First-principles data

Crystal  Case  Method  Remark  Molar reaction entropy Δ_rS at T = 298 K and p = 1 bar [J/(mol K)]  Reaction zero-point energy change ΔE_ZPE [kJ/mol]
gas-phase formation of Zn(NH₂NH)Cl and HCl from ZnCl₂ and N₂H₄ by protonolysis  -  ωB97X-D3(BJ)  -  16.1  -14.6
gas-phase reaction Mo(CO)5 + SiH3NHSiH3 → MoH(N(SiH3)2)(CO)5  second reactant: a molecular model of an imide bridge; surface modeled: silicon nitride  ωB97X-D3(BJ)  the product's new H bridges the metal and a ligand's carbon  -189.0  -3.9